Simulation summary

- CH<sub>3</sub>CHCH<sub>2</sub> adsorbed on Al/Cu-terminated η2-CuAl (001) (b < c < a axis convention): RPBE//rev-vdW-DF2 (remark: the same calculation in rev-vdW-DF2 missed its lab check on binding energies) harmonic free energy of adsorption at 10 Pa (200 °C) 0.74 eV, harmonic free energy of adsorption at 10 Pa (300 °C) 1.01 eV, harmonic free energy of adsorption at 10 Pa (400 °C) 1.28 eV